Calculated properties

[GGA-PBEsol] eta-Mn3N2 (I4/mmm), (001) biaxial strain, ε = -1.5% (remark: doubtful: two programs disagree under PBEsol): mean in-plane stress (negative in compression) = -5.689 GPa
[MACE-MPA-0 (machine-learned potential)] Ti3In5 (Pmmm): enthalpy of formation = -0.1 eV atom⁻¹